Computed values

[r2SCAN+rVV10] KBa4Sr3Bi3Te3 (R3, No. 146): volume = 39.3 Å³/atom
[r2SCAN] Sc6Pd7Al16 (Fm-3m, No. 225) (remark: the magnetic order is undecided): net moment = 0.12 μB/atom
[r2SCAN] Na3CuAl4O8 (P1): bulk modulus = 99 GPa
[DD-r2SCANH with spin-orbit coupling] Al4Sb3As (P-43m, No. 215): calculated band gap = 1.40 eV
[r2SCAN] (001) CrB-type ZrAl surface: surface energy = 1.82 J/m2
[HSE06] AgZn2InTe4 (I-42m): calculated band gap = 1.52 eV
[the study of adsorption in HSE06 (starting from r2SCAN's structures)] (12-1) LaYV2O6 surface (P21/m, No. 11), slab: large: adsorption energy of H by HSE06 = -0.11 eV
[r2SCAN] NaPa3P4 (R-3m, No. 166): calculated band gap = 0.00 eV
[HSE06 with spin-orbit coupling where it matters, at 300 K] cadmium metagermanate ilmenite: density-of-states mass of the electrons in HSE06 = 0.24 mₑ
[r2SCAN+rVV10] (102) chalcopyrite lithium gallium ditelluride surface (I-42d, No. 122): surface energy = 0.46 J/m2
[r2SCAN] NaBeAs (P4/nmm, No. 129): shear modulus = 35 GPa, Young's modulus = 85 GPa
[r2SCAN] Ca2Cu2Al (Immm, No. 71): bulk modulus = 53 GPa
[r2SCAN] Rb2BeSiO4 (F-43m, No. 216): volume = 13.4 Å³/atom
[r2SCAN] (100) InGaF4 surface (Cc, No. 9) (remark: may be polar): surface energy = 0.92 J/m2
[HSE06] CuSi2N3 (Cmc21, No. 36): calculated band gap = 3.46 eV
[PBEsol] TiTa6CrP8 (Cmm2, No. 35): energy of formation = -0.97 eV/atom
[r2SCAN] LaMo6Te8 (R-3, No. 148): bulk modulus = 59 GPa
[r2SCAN] (110) Pd2MnSn surface (Fm-3m, No. 225) (remark: on (110)): barrier to splitting gaseous H2S in r2SCAN = 0.00 eV
[DD-r2SCANH with spin-orbit coupling] Sn2GeO6 (P21/c, No. 14): calculated band gap = 4.20 eV
[r2SCAN] Ti3Sn2O8 (Pbam, No. 55): volume = 18.1 Å³/atom
[r2SCAN+rVV10] Ni8In3GaTaTe8 (P63/mmc, No. 194): density = 8.21 g/cm³, energy above competing phases = 95 meV/atom, cohesive energy = 4.00 eV/atom, states at Fermi level = 0.54 per eV per atom
[r2SCAN] Y2AlIrW2O12 (P21): energy of formation = -2.73 eV/atom
[r2SCAN] Tc3Al5B (Cmcm, No. 63), H_i: binding energy of one added H atom = 0.06 eV, volume that one added H atom takes up = 2.4 Å³, change of the cell's net moment with one H atom added = 1.22 μB
[r2SCAN] HoBeSi (P4/nmm, No. 129) (remark: 4f moments left out): largest atomic moment = 0.18 μB, magnetisation = 0.13 T, size of the spin polarisation at Fermi level = 48 %